formula; case; method; remark; adsorbate-induced shift in the spin moment of the FM slab [μB per molecule]
bare Co(0001); ordered monolayer of the phosphonic acid C11H26NO3P (R-PO(OH)2 → RPO3H* + ½ H2, R = 11-aminoundecyl), 3.17 molecules per nm², 1 per cell; r2SCAN+rVV10 on rev-vdW-DF2 geometries; "not checked against measurements; uncertain by about 0.2 μB"; 0.4
clean Ni(111); ordered monolayer of the phosphonic acid C12H27O3P (R-PO(OH)2 → RPO3* + H2, R = dodecyl), coverage 3.21 molecules nm⁻², 1 per surface cell; rev-vdW-DF2; "not checked against measurements; uncertain by about 0.2 μB"; 0.4